Calculations on Li₂RuSbO₆ (R3̄, No. 148) with r2SCAN meta-GGA yield a density of 5.05 g/cm³, an energy above competing phases of 24 meV/atom and a cohesive energy of 4.54 eV/atom.
With r2SCAN meta-GGA, we obtain for MgWOs₂ (Fm3̄m, No. 225) a shear modulus of 153 GPa and a Young's modulus of 388 GPa.
With r2SCAN meta-GGA, we obtain for EuSnF₆ (Fm3̄m, No. 225) a theoretical band gap of 0.00 eV.
Calculations on EuNi₄Cu (P6̄m2, No. 187) with r²SCAN+U yield an energy of the trivalent state above the divalent one of -0.12 eV per ion and a shrinkage in volume from the divalent to the trivalent state of 2.8 %.
With HSEsol, we obtain for Zr₃Te₂S₂Cl₄ (P2, No. 3) a magnetic moment of 0.00 μB per atom.
Calculations on Sr₂BN₂Cl (Pnma, No. 62) (gap: G0W0, wavelength: 589, thickness: 500) with an independent-particle absorption spectrum (r²SCAN+rVV10, shifted to G0W0's gap) yield a theoretical height of the onset of absorption above the band gap of 0.91 eV, a refractive index at 589 nm of 1.83 and a birefringence at 589 nm of 0.127.
Calculations on Na₄VO₄Cl (P4/nmm, No. 129) with DFT (PBE) yield a magnetic moment of 0.00 μB per atom.
Calculations on Sc₂TiRh₅Al₂ (R3̄m, No. 166) with r2SCAN meta-GGA yield a formation energy of -1.09 eV per atom.
Calculations on YScF₆ (Fm3̄m, No. 225) with r²SCAN+U yield a density of 2.79 g/cm³ and an energy above competing phases of 53 meV/atom.
Calculations on Mg2InAsI4 (P3m1) with optB86b-vdW yield a formation energy of -0.75 eV per atom.
With DFT (PBE), we obtain for K₂NiAs₂ (Immm, No. 71) a formation energy of -0.37 eV per atom.
Calculations on K₂BaTa₂O₇ (I4/mmm, No. 139) with HSE06 hybrid DFT yield a theoretical least direct gap of 3.93 eV.
Calculations on Y₂Ir₂In (P4/mbm, No. 127) with DFT (PBE) yield a bulk modulus of 105 GPa.
With r2SCAN meta-GGA, we obtain for malayaite (CaSnSiO₅) a density of 4.52 g/cm³, an energy above competing phases of -3 meV/atom and a cohesive energy of 5.78 eV/atom. Measurements on it find a density of 4.3 g/cm³ (malayaite).
With r2SCAN meta-GGA, we obtain for HfS2 (P63mc) an electronic permittivity by r2SCAN of 7.31. Experiment gives HfS2 (CdI2 type, P-3m1) an electronic permittivity of 5.3 (in the basal plane, 298 K, infrared reflectance).
Calculations on potassium orthovanadate (P2₁/m, No. 11) with r2SCAN meta-GGA yield a density of 2.67 g/cm³, an energy above competing phases of 6 meV/atom and a cohesive energy of 4.69 eV/atom.
With r²SCAN+U, we obtain for Cs₂CoO₃ (P6̄m2, No. 187) a largest atomic moment of 2.87 μB, a magnetisation of 0.00 T and a lead of parallel spins over the best other order of -166 meV per magnetic atom.
Calculations on Rb₂SF₆ (R3m, No. 160) with HSE06 hybrid DFT yield a theoretical band gap of 5.23 eV.
Calculations on VRu (Pmma, No. 51) with r2SCAN meta-GGA yield a magnetic moment of 0.00 μB per atom.
With r²SCAN+D3, we obtain for Mg(OH)₂·H₂O (P1, No. 1) a volume of 7.4 Å³ per atom.
With r2SCAN meta-GGA, we obtain for TaNi (P4/mmm) a magnetic moment of 0.00 μB per atom.
With DFT (PBE), we obtain for CaPdSn (P6̄2m, No. 189) a magnetic moment of 0.00 μB per atom.
With HSE06 hybrid DFT, we obtain for CoTiAs₂O₆ (I4̄2d, No. 122) a largest atomic moment of 2.57 μB, a magnetisation of 0.00 T and a lead of parallel spins over the best other order of -6 meV per magnetic atom.
With r2SCAN meta-GGA, we obtain for Gd2Zn6Ge3 (P-62m) a shear modulus of 57 GPa and a Young's modulus of 141 GPa.
Calculations on Mg3Cr2O6 (C2/m) (double counting: following, kelvin: 600) with PBEsol+DMFT at 600 K yield a mean lasting moment of the Cr atoms by DMFT of 2.9 μB.
Calculations on KIF (I4/mmm) with r²SCAN+rVV10 yield a volume of 26.9 Å³ per atom.
Calculations on cesium tetrachlorochromate(II) (I4₁md, No. 109) with DFT (PBE) yield a volume of 35.1 Å³ per atom.
With DFT (PBE), we obtain for LiMgPtSb (F4̄3m, No. 216) a density of 8.09 g/cm³, a cohesive energy of 3.28 eV/atom and a states at Fermi level of 0.16 per eV per atom.
With r2SCAN meta-GGA, we obtain for YbMgSn (Pnma) a shear modulus of 31.4 GPa and a Young's modulus of 77 GPa.
Calculations on Ni₂PtO₄ (Cmmm, No. 65) (share: 15) with HSE06 with 15% exact exchange yield a band gap by HSE06 with 15% exact exchange of 2.92 eV.
Calculations on KCdSb (P4/nmm, No. 129) with DFT (PBE) yield a volume of 33.0 Å³ per atom.
With DFT (PBEsol), we obtain for CaHg₂CdF₆ (P4/nmm, No. 129) a volume of 15.3 Å³ per atom.